Simulation summary

* NbTa (Pm-3m, No. 221): PBE electronic DOS in a window of about ±0.2 eV centered on the Fermi energy 1.461 states/eV per atom, average vF 5.513 10⁵ m/s, Voigt–Reuss–Hill shear modulus 49.52 GPa, isotropic Young's modulus in the Voigt–Reuss–Hill (VRH) scheme 136.6 GPa, elastic stiffness coefficient c11 264.6 GPa, elastic stiffness coefficient c12 150.0 GPa
* WMoSiN (Pmm2, No. 25), uniaxial strain ∥ [010]: +3%, transverse dimensions constant: r2SCAN electronic DOS in a window of about ±0.2 eV centered on the Fermi energy 0.406 states/eV per atom, average vF 3.852 10⁵ m/s
* BaSrHgBi2 (P3m1, No. 156): LDA (remark: doubtful) electronic DOS in a window of about ±0.2 eV centered on the Fermi energy 0.142 states/eV per atom
* CuAl (P-6m2, No. 187): PBE electronic DOS in a window of about ±0.2 eV centered on the Fermi energy 0.241 states/eV per atom, average vF 8.545 10⁵ m/s
* L11 PtCu (R-3m, No. 166), under uniaxial strain of +2% in the [0001] direction: optB86b-vdW electronic DOS in a window of about ±0.2 eV centered on the Fermi energy 0.422 states/eV per atom, average vF 7.587 10⁵ m/s
* W2Ni (Fm-3m, No. 225): PBEsol electronic DOS in a window of about ±0.2 eV centered on the Fermi energy 1.210 states/eV per atom, average vF 3.925 10⁵ m/s
* NbSnSe2Te2 (P2/m, No. 10): LDA electronic DOS in a window of about ±0.2 eV centered on the Fermi energy 0.443 states/eV per atom
* Sn3SiGe4 (R3), +2% biaxial strain in the (0001) plane, other dimensions held: revTPSS electronic DOS in a window of about ±0.2 eV centered on the Fermi energy 0.338 states/eV per atom
* Na2PbClF6 (Fm-3m, No. 225): r2SCAN electronic DOS in a window of about ±0.2 eV centered on the Fermi energy 0.841 states/eV per atom
* CoNiGe (P3m1, No. 156): WC electronic DOS in a window of about ±0.2 eV centered on the Fermi energy 0.782 states/eV per atom, spin polarization near the Fermi level -16.73 %, largest on-site spin moment 0.511 μB
* RbCuScN2 (P-4m2, No. 115): LDA electronic DOS in a window of about ±0.2 eV centered on the Fermi energy 0.704 states/eV per atom, largest on-site spin moment 0.001 μB
* Pt4GeV (P-6m2, No. 187), under biaxial strain of -1.2% in the (0001) plane: PBEsol electronic DOS in a window of about ±0.2 eV centered on the Fermi energy 0.915 states/eV per atom, spin polarization near the Fermi level 35.62 %, largest on-site spin moment 0.961 μB, strain energy 5.987 meV/atom, average in-plane stress (σxx + σyy)/2 (tensile > 0) -5.239 GPa